formula & case & theory & remark & encounter complex energy relative to the infinitely separated molecule and glass [eV] \\
\hline
amorphous Si40O40N18C10H14 cell representing SiOCN with 11 at.% H & reaction Si-O + HBr → Si-Br + H-O of one molecule with one Si-O bond, one representative 1.61 Å bond in a 152° Si–O–Si linkage, with 2 O, 1 N and 1 C ligands on the attacked Si and 2 Si on the leaving O & r2SCAN+rVV10 & not checked against measurements; the glass is a bond-switching model & -0.52 \\